Simulation summary

## FeCo3B4 (space group #8)
DFT (PBEsol) results
density of states within about 0.4 eV of the Fermi level: 0.590 states/eV per atom
spin polarisation near the Fermi level: -12.18 %
shear modulus (Hill average): 151.2 GPa
Young's modulus (Hill average): 392.0 GPa
highest zone-centre vibration of the computed cell: 675.9 cm⁻¹
largest spin moment on one atom: 0.487 μB